TiAm2O4 in I4/mmm, No. 139
functional: r2SCAN+U
electrons per atom (filled shells, Am 6d): 1.0
band centre from the Fermi level (filled shells, Am 6d): -5.28 eV
electrons per atom (filled shells, Am 5f): 6.7
band centre from the Fermi level (filled shells, Am 5f): -0.49 eV
electrons per atom (filled shells, Ti 3d): 2.0
band centre from the Fermi level (filled shells, Ti 3d): -5.45 eV

Y2W2Ge2C in C2/m
functional: r2SCAN
electrons per atom (filled shells, Y 4d): 2.1
electrons per atom (filled shells, W 5d): 5.0
band centre from the Fermi level (filled shells, W 5d): -2.96 eV
electrons per atom (filled shells, Ge 4s): 1.3
band centre from the Fermi level (filled shells, Ge 4s): -9.58 eV
electrons per atom (filled shells, Ge 4p): 3.0

Zn4Cu3Ir2 in C2/m, No. 12
functional: r2SCAN
electrons per atom (filled shells, Ir 5d): 8.6
band centre from the Fermi level (filled shells, Ir 5d): -2.45 eV
electrons per atom (filled shells, Cu 3d): 9.8
band centre from the Fermi level (filled shells, Cu 3d): -3.02 eV
electrons per atom (filled shells, Zn 3d): 10
band centre from the Fermi level (filled shells, Zn 3d): -7.43 eV

Co4NiS8 in F-43m, No. 216
functional: r2SCAN
electrons per atom (filled shells, Ni 3d): 8.6
band centre from the Fermi level (filled shells, Ni 3d): -2.25 eV
electrons per atom (filled shells, Co 3d): 7.6
band centre from the Fermi level (filled shells, Co 3d): -1.94 eV
electrons per atom (filled shells, S 3p): 4.4
band centre from the Fermi level (filled shells, S 3p): -3.90 eV

BaCuIn2 in Cmcm
functional: r2SCAN
electrons per atom (filled shells, In 5p): 2.6
band centre from the Fermi level (filled shells, In 5p): -2.35 eV

SnAg3Ba4 in Pmm2, No. 25
functional: r2SCAN
electrons per atom (filled shells, Sn 5p): 4.0
band centre from the Fermi level (filled shells, Sn 5p): -1.25 eV

Y3MnGa12 in P4/mmm
functional: r2SCAN
electrons per atom (filled shells, Ga 4p): 2.0
band centre from the Fermi level (filled shells, Ga 4p): -3.56 eV

TlVO2(SO4)·3H2O in P21, No. 4
functional: r2SCAN
electrons per atom (filled shells, Tl 6s): 1.9
band centre from the valence band top (filled shells, Tl 6s): -1.59 eV
electrons per atom (filled shells, Tl 6p): 0.4
band centre from the valence band top (filled shells, Tl 6p): -2.91 eV
electrons per atom (filled shells, V 3d): 2.9
band centre from the valence band top (filled shells, V 3d): -2.96 eV

Ga4V8CN3 in P-3m1, No. 164
functional: r2SCAN
electrons per atom (filled shells, V 3d): 3.8
band centre from the Fermi level (filled shells, V 3d): -2.62 eV
electrons per atom (filled shells, Ga 4s): 1.1
band centre from the Fermi level (filled shells, Ga 4s): -6.84 eV
electrons per atom (filled shells, Ga 4p): 2.3
band centre from the Fermi level (filled shells, Ga 4p): -3.70 eV

LaSiO3F in P-62c, No. 190
functional: r2SCAN
electrons per atom (filled shells, La 5d): 1.0
band centre from the valence band top (filled shells, La 5d): -3.13 eV
electrons per atom (filled shells, La 4f): 0.2
band centre from the valence band top (filled shells, La 4f): -2.22 eV
electrons per atom (filled shells, Si 3p): 0.9
band centre from the valence band top (filled shells, Si 3p): -4.18 eV

Pd14NbSb in P4/mmm, No. 123
functional: r2SCAN
electrons per atom (filled shells, Sb 5p): 3.1
band centre from the Fermi level (filled shells, Sb 5p): -5.03 eV

ZnNi12Si3 in P4/mmm, No. 123
functional: r2SCAN
electrons per atom (filled shells, Ni 3d): 8.9
band centre from the Fermi level (filled shells, Ni 3d): -2.14 eV
electrons per atom (filled shells, Zn 3d): 10
band centre from the Fermi level (filled shells, Zn 3d): -7.21 eV
electrons per atom (filled shells, Si 3p): 3.0
band centre from the Fermi level (filled shells, Si 3p): -5.10 eV

Ni2CeSb2 in P4/nmm, No. 129
functional: r2SCAN
electrons per atom (filled shells, Ce 5d): 2.3
band centre from the Fermi level (filled shells, Ce 5d): -2.79 eV
electrons per atom (filled shells, Ce 4f): 1.2
band centre from the Fermi level (filled shells, Ce 4f): -0.44 eV
electrons per atom (filled shells, Ni 3d): 9.0
band centre from the Fermi level (filled shells, Ni 3d): -1.96 eV

GaNiHfLi in F-43m, No. 216
functional: r2SCAN
electrons per atom (filled shells, Hf 5d): 3.3
band centre from the valence band top (filled shells, Hf 5d): -1.86 eV
electrons per atom (filled shells, Ni 3d): 8.8
band centre from the valence band top (filled shells, Ni 3d): -1.95 eV
electrons per atom (filled shells, Ga 4s): 1.1
band centre from the valence band top (filled shells, Ga 4s): -6.70 eV

Au7La3Ge4 in C2/m, No. 12
functional: r2SCAN
electrons per atom (filled shells, Ge 4s): 1.5
band centre from the Fermi level (filled shells, Ge 4s): -8.64 eV
electrons per atom (filled shells, Ge 4p): 3.0
band centre from the Fermi level (filled shells, Ge 4p): -3.09 eV

YCu2In in P63/mmc
functional: r2SCAN
electrons per atom (filled shells, In 5p): 2.6
band centre from the Fermi level (filled shells, In 5p): -2.51 eV